C interstitial at the asymmetric 86° (8 $\bar{9}$ 1 5)/(4 $\bar{3}$ $\bar{1}$ $\bar{1}$5) grain boundary in hcp Ru, MLIP stability rank 44/84 (rank 1 most stable), solute coverage 0.97 atoms/nm² | RPBE (remark: not checked against measurements) | solute energy relative to that at its most favourable site in bulk Ru (negative values indicate a segregation tendency): -0.58 eV